formula, symmetry, system, functional, remark, result, measured
2H-gallium(III) antimonide, -, "(11-20)-oriented surface, 4.3 Å slab", GGA-PBEsol, -, electron affinity 3.86 eV, GaSb (F-43m): electron affinity = 4.06 eV (approximate value)
AlHfN2F, P-6m2, "(11-20) surface, 6.6 Å film", GGA-PBE, -, surface energy 0.91 J/m2, -
1T-tantalum disulphide, P-3m1, "point defect Cl_S, substituted fraction x = 1/18", PBE+D3(BJ), -, lattice constant a 3.341 Å; lattice constant c 5.802 Å; mean distance from the doped site to its 3 nearest neighbours 2.621 Å; change in volume per atom 1.248 %, -
monoclinic Ge2Sc2SeTe4, Cm, "(0 1 0)-oriented surface, 11.5 Å slab", WC, doubtful: it includes the strain energy of another functional's geometry, surface energy 0.26 J/m2, -
SnGeSeS3, Pm, -, LDA, -, formation energy -0.41 eV/atom, -
orthorhombic Pb3S2Se, Immm, "point defect V_S^{0}, 30-atom supercell, elemental reference states", PW91, doubtful: it includes the strain energy of another functional's geometry, formation energy 1.89 eV, -
rhombohedral SrPbF4, R-3m, "(11-20)-oriented surface, 8.3 Å slab", GGA-PBEsol, -, mean distance to the nearest neighbour 2.385 Å; distance between the film's outermost nuclei 6.102 Å; shortest distance between two atoms 2.328 Å, -
orthorhombic indium(II) sulfide, Pnnm, "(0 0 1)-oriented surface, 3.9 Å slab", LDA, -, computed band gap 1.33 eV, "bulk InS (orthorhombic, Pnnm): band gap = 1.9 eV"
monoclinic W3Ge2Si4, C2/m, -, LDA, -, density of states within about 0.4 eV of the Fermi level 0.189 states/eV per atom, -
triclinic HfZrTi2O8, P1, -, LDA, doubtful: it includes the strain energy of another functional's geometry, formation energy -3.67 eV/atom, -
orthorhombic ordered Zr0.25Ti0.75Si2, Amm2, "point defect V_Ti^{0} (site 1 of 2), 36 atoms per supercell", r²SCAN, -, density of states within about 0.4 eV of the Fermi level 0.248 states/eV per atom, -
trigonal Ti3Co3Ge2Si, P3, -, GGA-PBEsol, -, lattice constant a 6.032 Å; lattice constant c 3.726 Å, -